V2NiRh5 (space group I4/mmm); DFT-r2SCAN; magnetisation μ0M 0.081 T; DOS spin polarization at EF 1 %